| compound | case | method | remark | result |
|---|---|---|---|---|
| bare Mo(110) | C atom (bonded to H, C and 2 Co, and to 3 Mo of the surface) of intact adsorbed dicobalt hexacarbonyl tert-butylacetylene, coverage 0.65 per nm² | r2SCAN ΔSCF on r2SCAN+rVV10 geometries | its lab check passed, but had no case like this; partly dissociated, with a bond stretched by over 18% | core-level C 1s binding energy (from the Fermi level, calibrated to one measured line) 284.29 eV |
| non-crystalline HfO2 carrying 6.7 OH per nm² of surface | C atom (in C7H11HfN; bonded to 3 H and N; one of 2 alike) of the adsorbed product of the step O-H* + O-Hf(C5H5)(NMe2)2* → (O)2Hf(C5H5)(NMe2)* + HNMe2 (earlier: HfCp(NMe2)3 binds at O-H and loses NMe2 as HNMe2), coverage = 0.84/nm2 | PBEsol ΔSCF on r2SCAN+rVV10 geometries | its lab check passed, but had no case like this; one small patch, and a learned potential made the glass; the product may have lower forms | core-level C 1s binding energy (from the vacuum level of the adsorbate-free surface, calibrated to one measured line) 289.71 eV |
| amorphous Si2N2O surface bearing 1.7 NH2, 3.4 OH and 3.4 NH nm⁻² | C atom (bonded to 3 H and C; one of 2 alike) of intact adsorbed acetone, coverage = 0.85/nm2 | r2SCAN ΔSCF on r2SCAN+rVV10 geometries | its lab check passed, but had no case like this; one small patch, and a learned potential made the glass; the surface is metastable, as it has a lower form | core-level C 1s binding energy (from the vacuum level of the adsorbate-free surface, calibrated to one measured line) 289.93 eV |
| Si0.5Ge0.5(100)-(2×1) slab whose dimer atoms each carry one H | C atom (in C4H13N2Si; bonded to 3 H and N; one of 4 alike) of the adsorbed product of the step Si-H* + SiH(NMe2)3 → Si-SiH(NMe2)2* + HNMe2, coverage = 0.82/nm2 | HSE06 ΔSCF on r2SCAN+rVV10 geometries | its lab check passed, but had no case like this; one random arrangement of the alloy; the product may have lower forms | core-level C 1s binding energy (from the vacuum level of the adsorbate-free surface, calibrated to one measured line) 290.41 eV |
| bare Ta(110) | C atom (in C8H13Pt; bonded to H and 2 C, and to 2 Ta of the surface) of reacted Pt(MeCp)Me3 (split into C8H13Pt (on Ta) and CH3 (on Ta)), coverage 0.81 per nm² | PBEsol ΔSCF on r2SCAN+rVV10 geometries | its lab check passed, but had no case like this; other products may be lower | core-level C 1s binding energy (from the Fermi level, calibrated to one measured line) 284.21 eV |
| adsorbate-free Co (0001) facet | C atom (bonded to 3 H and N; one of 3 alike) of intact adsorbed NMe3, coverage = 1.19/nm2 | RPBE ΔSCF on r2SCAN+rVV10 geometries | its lab check passed, but had no case like this | core-level C 1s binding energy (from the Fermi level, calibrated to one measured line) 285.61 eV |
| H-covered Si(100)-p(2×1) with all dimers doubly occupied (one H per dimer Si) | C atom (in C5H12CuNO; bonded to H, O and 2 C) of the adsorbed product of the step Si-H* + Cu(dmap)2 → Si-Cu(dmap)* + Hdmap (dmap = 1-dimethylamino-2-propoxo), coverage = 0.85/nm2 | r2SCAN ΔSCF on r2SCAN+rVV10 geometries | its lab check passed, but had no case like this; the product may have lower forms | core-level C 1s binding energy (from the vacuum level of the adsorbate-free surface, calibrated to one measured line) 290.39 eV |
| adsorbate-free Ir (111) facet | C atom (in C5H7O2; bonded to 3 H and C; one of 2 alike) of the adsorbed product of the step Cu(acac)2 → Cu(acac)* + acac*, coverage = 0.98/nm2 | r2SCAN ΔSCF on r2SCAN+rVV10 geometries | its lab check passed, but had no case like this; the product may have lower forms | core-level C 1s binding energy (from the Fermi level, calibrated to one measured line) 284.82 eV |
| hydroxylated α-cristobalite SiO2(101) (single silanols, 4.9 OH/nm²) | C atom (in C7H9Mn; bonded to 3 C and Mn) of the adsorbed product of the step O-H* + Mn(EtCp)2 → O-Mn(EtCp)* + EtCpH, coverage = 0.61/nm2 | HSE06 ΔSCF on r2SCAN+rVV10 geometries | its lab check passed, but had no case like this; the product may have lower forms | core-level C 1s binding energy (from the vacuum level of the adsorbate-free surface, calibrated to one measured line) 289.60 eV |
| adsorbate-free Al (111) facet | C atom (bonded to 3 H and N; one of 8 alike) of intact adsorbed Zr(NMe2)4, coverage = 0.91/nm2 | RPBE ΔSCF on r2SCAN+rVV10 geometries | its lab check passed, but had no case like this | core-level C 1s binding energy (from the Fermi level, calibrated to one measured line) 285.77 eV |
| adsorbate-free Cu (100) facet | C atom (bonded to 3 H and C; one of 2 alike) of intact adsorbed iPrOH, coverage = 0.99/nm2 | PBEsol ΔSCF on r2SCAN+rVV10 geometries | the hole is probably overscreened in this small cell | core-level C 1s binding energy (from the Fermi level, calibrated to one measured line) 285.53 eV |
| bare r-SnO2(110) (rutile phase) | C atom (in C3H9Si; bonded to 3 H and Si; C-Si 1.85 Å; one of 2 alike) of reacted SiMe3Cl (split into C3H9Si (on O) and Cl (on Sn)), coverage = 0.78/nm2 | HSE06 ΔSCF on r2SCAN+rVV10 geometries | its lab check passed, but had no case like this; other products may be lower | core-level C 1s binding energy (from the vacuum level of the adsorbate-free surface, calibrated to one measured line) 289.56 eV |
| bare TiO2 anatase (101) surface | C atom (in C8H24N4Ta; bonded to 3 H and N; C-N 1.45 Å; one of 2 alike) of the adsorbed product of the step Ta(NMe2)5 → Ta(NMe2)4* + NMe2*, coverage = 0.86/nm2 | HSE06 ΔSCF on r2SCAN+rVV10 geometries | its lab check passed, but had no case like this; the product may have lower forms | core-level C 1s binding energy (from the vacuum level of the adsorbate-free surface, calibrated to one measured line) 291.55 eV |
| bixbyite In2O3 exposing an adsorbate-free (111) plane | C atom (bonded to O and 2 C, and to O of the surface) of intact adsorbed hexafluoroacetylacetone (enol), coverage = 0.56/nm2 | HSE06 ΔSCF on r2SCAN+rVV10 geometries | its lab check passed, but had no case like this | core-level C 1s binding energy (from the vacuum level of the adsorbate-free surface, calibrated to one measured line) 293.74 eV |
| hydroxylated m-ZrO2(-111) at a bridging OH coverage of 4.5 nm⁻² | C atom (bonded to 3 H and C) of intact adsorbed BuNH2, coverage = 0.75/nm2 | HSE06 ΔSCF on r2SCAN+rVV10 geometries | its lab check passed, but had no case like this; a bond of the surface opens | core-level C 1s binding energy (from the vacuum level of the adsorbate-free surface, calibrated to one measured line) 289.49 eV |
| bare (10-10) face of GaN | C atom (bonded to 3 F and C; one of 2 alike) of intact adsorbed hexafluoroacetylacetone (enol), coverage = 1.01/nm2 | r2SCAN ΔSCF on r2SCAN+rVV10 geometries | its lab check passed, but had no case like this; at best metastable, as a reacted form is lower; less sure, as electrons probably drifted into a level that the hole pulls down | core-level C 1s binding energy (from the vacuum level of the adsorbate-free surface, calibrated to one measured line) 296.92 eV |